| crystal | case | method | remark | stable charge across the gap of monolayer WS2 [e] |
|---|---|---|---|---|
| O dangling bond (backed by one Hf) with added H near the interface of amorphous HfO2 on monolayer WS2 | 2.0 Å from interface 1 on the amorphous HfO₂ side | r2SCAN+rVV10 | one site in one model; shallow levels aren't counted; a lower structure may be missing | 0.00 |